Calculated properties

With harmonic transition-state theory on r²SCAN+rVV10//rev-vdW-DF2, we obtain for Al(CH₃CH(CH₂)CH₃)2Cl* → Al(CH₃CH(CH₂)CH₃)Cl* + CH₃CH(CH₂)CH₃* on the Al/Ru-terminated RuAl(110) surface (remark: the same calculation in rev-vdW-DF2 missed its lab check on barriers; the slab's lower magnetic state isn't used) a log10 kf(200 °C) in s⁻¹ of 10.4, a log10 kf(300 °C) in s⁻¹ of 10.9, a log10 kf(400 °C) in s⁻¹ of 11.2, a log10 of the reverse rate constant in s⁻¹ at 300 °C, per site at unit coverages of 6.9 and a base-10 logarithm of the reactive sticking coefficient at 300 °C of 0.0.